Calculated properties

Q: What does r2SCAN+rVV10 give for NiFe₂TiO₆ in R3̄, rhombohedral?
A: The volume is 9.9 Å³ per atom.